tetragonal CoAl₂ (P4/mmm) was studied in r²SCAN, where its heat of formation equals -0.37 eV per atom.
Within PET-OMat-S+D3(BJ) (machine-learned potential), tetragonal BiIn₂CuSe₂ (I4̄m2) is found to have a heat of formation of -0.15 eV per atom.
Within r²SCAN+rVV10, monoclinic Rh₂Mn (C2/m) (remark: not the ground state) is found to have a heat of formation of -0.23 eV per atom.
Within SCAN, Be2Cd3STe4 (Imm2) (remark: doubtful: it includes the strain energy of another functional's geometry) is found to have a heat of formation of -0.52 eV per atom.
InGa4AlNSb5 (Cm) was studied in SCAN+rVV10 (remark: doubtful: it includes the strain energy of another functional's geometry), where its heat of formation equals -0.05 eV per atom.
Within GGA-PBEsol, tetragonal ZnHf₃ (P4/mmm) is found to have a heat of formation of -0.11 eV per atom.
tetragonal CuIrMg₄ (I422) was studied in vdW-DF3-opt2, where its heat of formation equals -0.28 eV per atom.
Within DFT-LDA, tetragonal Zn₂PS₄ (I4̄2m) (remark: doubtful: it includes the strain energy of another functional's geometry) is found to have a heat of formation of -0.44 eV per atom.
Within HSE, monoclinic ordered SnPbS₀.₅TeSe₀.₅ (Pm) (remark: doubtful: it includes the strain energy of another functional's geometry) is found to have a heat of formation of -0.39 eV per atom.
Within vdW-DF3-opt1, monoclinic CaMg₂I₆ (C2/m) (remark: doubtful: it includes the strain energy of another functional's geometry) is found to have a heat of formation of -1.60 eV per atom.
Within GGA-PBEsol, cubic IrMoZrHf (F4̄3m) is found to have a heat of formation of -0.55 eV per atom.
Within r²SCAN-L, monoclinic CuNa₅O₄ (C2/m) is found to have a heat of formation of -1.27 eV per atom.
Ta3PtB4 (Pmmm) was studied in r²SCAN+SOC, where its heat of formation equals -0.73 eV per atom.
tetragonal SrNa₂SiO₄ (I4̄2m) was studied in HSE, where its heat of formation equals -2.55 eV per atom.
Within r²SCAN+D3(BJ), orthorhombic ordered In₀.₄Ga₀.₆Sb₀.₄As₀.₆ (Imm2) (remark: doubtful: it includes the strain energy of another functional's geometry) is found to have a heat of formation of -0.28 eV per atom.
Within revTPSS, monoclinic Cu₂AgNi (P2/m) (remark: doubtful: it includes the strain energy of another functional's geometry) is found to have a heat of formation of 0.15 eV per atom.
rhombohedral In₇PAs₆ (R3m) was studied in r²SCAN+D3(BJ)-ATM (remark: doubtful: it includes the strain energy of another functional's geometry), where its heat of formation equals -0.37 eV per atom.
PdPt3Se4 (C2/m) was studied in rev-vdW-DF2 (remark: doubtful: it includes the strain energy of another functional's geometry), where its heat of formation equals -0.07 eV per atom.
Within optB88-vdW, HfTi2C3 (P-3m1) is found to have a heat of formation of -0.78 eV per atom.
Ca3Sb2S4Te2 (R-3m) was studied in optB88-vdW, where its heat of formation equals -1.42 eV per atom.
Within r²SCAN, cubic Cu₂As (Fm3̄m) is found to have a heat of formation of 0.01 eV per atom.
hexagonal CoWP (P6̄2m) was studied in SOGGA, where its heat of formation equals -0.60 eV per atom.
tetragonal Zn₂Ni₃Ti (P4/mmm) was studied in DFT-LDA (remark: doubtful: it includes the strain energy of another functional's geometry), where its heat of formation equals -0.32 eV per atom.
Within PET-OMat-S (machine-learned potential), TlNaCu2Se2 (P-3m1) is found to have a heat of formation of -0.44 eV per atom.